## Ge2Te2Se [Cmc21], (010) surface
r2SCAN+rVV10 results
specific surface energy: 0.4 J m⁻²

## GaInSSe [R3m, no. 160]
r2SCAN+rVV10 results
mass density: 4.83 g/cc
energy above the lowest-energy combination of other phases: 40 meV/atom
crystal binding energy relative to isolated atoms: 3.54 eV atom⁻¹